crystal; symmetry; experiment; functional; result
calcium lanthanum sulphide (CaLa2S4); Pbam; CaLa2S4 (I-43d): density 4.61 g/cm³; r²SCAN; "mass per unit volume 4.08 g/cm³; cohesive energy per atom 5.54 eV atom⁻¹"
Y2Mn2O7 (yttrium manganese oxide); Fd-3m; -; r²SCAN+U; "mass per unit volume 5.45 g/cm³; signed distance to the hull of all other phases (positive above) -54 meV atom⁻¹"
LiBaTaSe4 (lithium barium tantalum selenide); I-4; -; GGA-PBE; "mass per unit volume 4.88 g/cm³; cohesive energy per atom 4.39 eV atom⁻¹"
CuMn2F6 (copper manganese fluoride); P1; -; r²SCAN+U; mass per unit volume 4.16 g/cm³
KLiSi2O5; P21; -; r²SCAN; "mass per unit volume 2.54 g/cm³; signed distance to the hull of all other phases (positive above) 25 meV atom⁻¹; cohesive energy per atom 5.66 eV atom⁻¹"
RbBa2I5 (rubidium barium iodide); Cmcm; -; GGA-PBE; "mass per unit volume 3.23 g/cm³; signed distance to the hull of all other phases (positive above) 40 meV atom⁻¹; cohesive energy per atom 3.11 eV atom⁻¹"
In2HfSe4 (indium hafnium selenide); P3m1; -; r²SCAN; "mass per unit volume 5.89 g/cm³; signed distance to the hull of all other phases (positive above) 24 meV atom⁻¹; cohesive energy per atom 4.07 eV atom⁻¹"
LaMnO4 (lanthanum manganese oxide); I41/a; -; GGA-PBE; "mass per unit volume 5.27 g/cm³; signed distance to the hull of all other phases (positive above) 49 meV atom⁻¹; cohesive energy per atom 5.83 eV atom⁻¹"
Cs2K7Br9 (cesium potassium bromide); Amm2; -; r²SCAN+rVV10; "mass per unit volume 2.82 g/cm³; signed distance to the hull of all other phases (positive above) 83 meV atom⁻¹; cohesive energy per atom 3.10 eV atom⁻¹"
TiRhBe4; Cmmm; -; r²SCAN; "mass per unit volume 4.90 g/cm³; cohesive energy per atom 4.58 eV atom⁻¹; total DOS at the Fermi energy 0.56 per eV per atom"
Gd2Au3Bi3 intermetallic; Imm2; -; r²SCAN; "mass per unit volume 10.87 g/cm³; signed distance to the hull of all other phases (positive above) 55 meV atom⁻¹; cohesive energy per atom 3.74 eV atom⁻¹; total DOS at the Fermi energy 0.02 per eV per atom"
Hf3Sb (hafnium antimonide); Pm-3n; Hf3Sb (Fe3P type, I-4): density 12.37 g/cm³ (X-ray density, X-ray powder diffraction); GGA-PBE; "mass per unit volume 12.56 g/cm³; signed distance to the hull of all other phases (positive above) 128 meV atom⁻¹; cohesive energy per atom 5.72 eV atom⁻¹; total DOS at the Fermi energy 1.19 per eV per atom"
K2MnCl2F4; I4/mmm; -; r²SCAN+U; "mass per unit volume 2.44 g/cm³; signed distance to the hull of all other phases (positive above) 9 meV atom⁻¹"
CsTiF4 (cesium titanium fluoride); P4/mmm; -; r²SCAN; "mass per unit volume 4.03 g/cm³; signed distance to the hull of all other phases (positive above) 10 meV atom⁻¹; cohesive energy per atom 5.00 eV atom⁻¹"
lithium orthogermanate (Li4GeO4); Cmcm; -; r²SCAN; "mass per unit volume 3.19 g/cm³; signed distance to the hull of all other phases (positive above) -32 meV atom⁻¹; cohesive energy per atom 4.54 eV atom⁻¹"
Cs2TaS3; C2/m; -; r²SCAN+rVV10; "mass per unit volume 4.84 g/cm³; signed distance to the hull of all other phases (positive above) 53 meV atom⁻¹; cohesive energy per atom 4.63 eV atom⁻¹"